Computed values

When a neutral vacant H site (Va(H)) in Cu2H (C2/m, monoclinic) (36 atoms/cell) is calculated with DFT-PBE, the density of states within about 0.4 eV of the Fermi level is 0.191 states/eV per atom.